First-principles data

- wurtzite GaN, pair made of a Ge substitutional on Ga and a H interstitial, spin magnetic moments of 0 and 1 μB in charge states +2 and +1, respectively, metastable in charge state +2: DD-r2SCAN (remark: one charge is never the lowest (negative U); the pair isn't bound at some charges) ΔQ (+2/+1) 5.43 amu^½ Å, maximum ionic displacement between the +2 and +1 charge states 0.55 angstrom
- InGaZnO4 in P2/m, N substitutional on O, cation-ordered structure, O site coordinated by 2 Ga + 2 Zn, average distance 1.99 Å, total magnetic moment 2 μB for q = +1 and 1 μB for q = 0, metastable configuration for q = 0: DFT-HSE06 (remark: one charge is never the lowest (negative U)) ΔQ (+1/0) 2.12 amu^½ Å, maximum ionic displacement between the +1 and 0 charge states 0.12 angstrom
- monoclinic HfO2 in P21/c, Os on Hf's site, net spin 3 μB at charge +1 and 2 μB at charge 0: HISS ΔQ (+1/0) 1.59 amu^½ Å, maximum ionic displacement between the +1 and 0 charge states 0.13 angstrom
- beta-Si3N4 in P6_3/m, Rh interstitial, net spin moment: 1 μB for charge 0, 0 μB for charge -1: HISS ΔQ (0/-1) 5.01 amu^½ Å, maximum ionic displacement between the 0 and -1 charge states 0.46 angstrom
- 4H-SiC in P63mc, Hg on Si's site, on the hexagonal site of Si, net spin 1 μB at charge -1 and 0 μB at charge -2: DFT-HSE06 ΔQ (-1/-2) 0.96 amu^½ Å, maximum ionic displacement between the -1 and -2 charge states 0.05 angstrom
- alpha-quartz SiO2 in P3_221, P substitutional on Si, spin magnetic moments of 1 and 0 μB in charge states 0 and -1, respectively, metastable in charge state -1: DFT-HSE06 (remark: one charge is never the lowest (negative U)) ΔQ (0/-1) 2.58 amu^½ Å, maximum ionic displacement between the 0 and -1 charge states 0.25 angstrom
- c-Si, Mn on a lattice site, net spin moment: 4 μB for charge -1, 5 μB for charge -2: DFT-HSE06 ΔQ (-1/-2) 1.52 amu^½ Å, maximum ionic displacement between the -1 and -2 charge states 0.09 angstrom
- α-Al2O3 in R-3c, Ir substitutional on Al, net spin moment: 2 μB for charge +2, 1 μB for charge +1: DD-r2SCAN ΔQ (+2/+1) 1.06 amu^½ Å, maximum ionic displacement between the +2 and +1 charge states 0.12 angstrom
- β-Ga2O3 in C2/m, Ag on Ga's site, on the Ga site with 6 O neighbours at a mean 2.00 Å, net spin 1 μB at charge +1 and 2 μB at charge 0: DFT-r2SCAN ΔQ (+1/0) 1.63 amu^½ Å, maximum ionic displacement between the +1 and 0 charge states 0.13 angstrom